With WC, we obtain for Ba₃SrSSe₃ [Pmmm, #47] (remark: doubtful: it includes the strain energy of another functional's geometry) an energy of mixing from Ba4SSe3 and Sr4SSe3 in the Pmmm structure of 9.062 meV/atom.
Calculations on BaSr₃SSe₃ [Pmmm, #47] with PBEsol+SOC (remark: doubtful: it includes the strain energy of another functional's geometry) yield an energy of mixing from Ba4SSe3 and Sr4SSe3 in the Pmmm structure of 14.01 meV/atom.